{"compound": "magnesium carbodiimide", "space_group": "P6_3/mmc", "system": "(11-20) face, film 6.5 angstroms in thickness", "method": "WC", "electron affinity χ [eV]": 2.07}
{"compound": "AlGeO3", "space_group": "P-31m", "system": "(11-20) surface, 4.8 Å film", "method": "PBEsol", "electron affinity χ [eV]": 5.30}
{"compound": "AlB5N6", "space_group": "C2", "system": "(100) surface, 11.9 Å film", "method": "PBEsol", "remark": "doubtful: the cell isn't fully relaxed", "electron affinity χ [eV]": 4.85}
{"compound": "Sn1 Sr2", "system": "thin film exposing the (001) face, approximately 10 Å thick, with Ca on the outermost Sr sites", "method": "PBEsol", "electron affinity χ [eV]": 2.57}
{"compound": "Cu2CrS4", "space_group": "I-42m", "system": "sheet, 1 layer", "method": "rVV10", "electron affinity χ [eV]": 5.20}
{"compound": "F4 Hg1 Na2", "space_group": "C2/m", "system": "(001) face, film 5.1 angstroms in thickness", "method": "vdW-DF3-opt2", "electron affinity χ [eV]": 4.10}
{"compound": "Au1 Cs1 Te1", "system": "thin film exposing the (001) face, approximately 14 Å thick, with K on the outermost Cs sites", "method": "HSE06", "electron affinity χ [eV]": 2.69}
{"compound": "Ag2 I6 Te1", "space_group": "P-31m", "system": "isolated sheet, 2 layers thick", "method": "r2SCAN+D3(BJ)", "electron affinity χ [eV]": 4.48}
{"compound": "As1 Rh1 S1", "space_group": "P2_13", "system": "(001) face, film 8.6 angstroms in thickness", "method": "PBEsol", "electron affinity χ [eV]": 4.90}
{"compound": "calcium squarate", "space_group": "I4_1/amd", "system": "(110) face, film 4.9 angstroms in thickness", "method": "HSE06", "electron affinity χ [eV]": 2.59}
{"compound": "trirutile zinc tantalate", "system": "(001) face, film 13.7 angstroms in thickness", "method": "r2SCAN", "electron affinity χ [eV]": 4.60}
{"compound": "Cd3SSeTe", "space_group": "Cc", "system": "(010) surface, 3.8 Å film", "method": "PBEsol", "electron affinity χ [eV]": 3.73}
{"compound": "Ba3 In2 O4 S2", "space_group": "I4/mmm", "system": "(101) face, film 4.2 angstroms in thickness", "method": "r2SCAN", "electron affinity χ [eV]": 3.58}
{"compound": "CuSO4", "system": "N substituting for O (1-fold site) in a sheet, 1 in 16", "method": "r2SCAN", "remark": "not the ground state; doubtful", "electron affinity χ [eV]": 7.43}
{"compound": "As1 B3 P1 Sb1", "space_group": "Cm", "system": "(010) face, film 3.4 angstroms in thickness", "method": "r2SCAN", "electron affinity χ [eV]": 4.16}
{"compound": "Mg1 Pb2 S2 Se1", "space_group": "P3m1", "system": "(11-20) face, film 10.1 angstroms in thickness", "method": "PBEsol", "electron affinity χ [eV]": 3.79}
{"compound": "silicon monophosphide", "space_group": "R3m", "system": "isolated sheet, 1 monolayer", "method": "LDA", "electron affinity χ [eV]": 4.82}
{"compound": "In1 O3 Si1", "space_group": "P-31m", "system": "(11-20) face, film 9.5 angstroms in thickness", "method": "r2SCAN", "electron affinity χ [eV]": 4.47}
{"compound": "yttrium sesquitelluride", "space_group": "Fddd", "system": "(001) face, film 19.3 angstroms in thickness", "method": "HISS", "electron affinity χ [eV]": 3.87}
{"compound": "AcOH", "space_group": "F-43m", "system": "(110) surface, 8.3 Å film", "method": "PBEsol", "electron affinity χ [eV]": 0.94}
{"compound": "Li2TlMnBr6", "space_group": "P-1", "system": "(100) surface, 5.2 Å film", "method": "HSEsol", "remark": "doubtful: the cells may differ in a second way, such as a distortion that only some of them made, so their differences needn't come from the stated change", "electron affinity χ [eV]": 5.86}
{"compound": "HfS2Cl2", "space_group": "C2/m", "system": "sheet, 1 layer", "method": "LDA", "electron affinity χ [eV]": 4.55}
{"compound": "alpha-zirconium chloronitride", "space_group": "Pmmn", "system": "isolated sheet, 2 layers thick", "method": "r2SCAN+rVV10", "electron affinity χ [eV]": 4.51}
{"compound": "Ba2MgB2S6", "space_group": "C2/m", "system": "(100) surface, 9.9 Å film", "method": "PBEsol", "electron affinity χ [eV]": 2.58}
{"compound": "Ca1 O5 Te1 Zn1", "space_group": "C2/c", "system": "(010) face, film 9.2 angstroms in thickness", "method": "PBEsol", "electron affinity χ [eV]": 4.59}
{"compound": "BeHgS2", "space_group": "Pna21", "system": "(100) surface, 9.6 Å film", "method": "PBEsol", "electron affinity χ [eV]": 4.27}
{"compound": "O3 Sr2 Zn1", "space_group": "C2/c", "system": "(001) face, film 11.8 angstroms in thickness", "method": "PBEsol", "electron affinity χ [eV]": 2.36}
{"compound": "Ag1 Hg1 Rb1 Te2", "space_group": "C2/m", "system": "(100) face, film 6.9 angstroms in thickness", "method": "mBEEF", "electron affinity χ [eV]": 3.27}
{"compound": "Ca1 Ge1 O6 Se1", "space_group": "P312", "system": "(11-20) face, film 7.3 angstroms in thickness", "method": "rVV10", "electron affinity χ [eV]": 5.01}
{"compound": "Cd4ZnSe5", "space_group": "R3m", "system": "(11-20) surface, 4.2 Å film", "method": "r2SCAN+D3(BJ)", "electron affinity χ [eV]": 3.65}
{"compound": "Na4 Se4 Sn1", "space_group": "P-42_1c", "system": "(101) face, film 10.8 angstroms in thickness", "method": "HSEsol", "electron affinity χ [eV]": 2.67}
{"compound": "Cu2 Hf1 Se3", "space_group": "C2/m", "system": "(110) face, film 3.7 angstroms in thickness", "method": "PBEsol", "electron affinity χ [eV]": 4.41}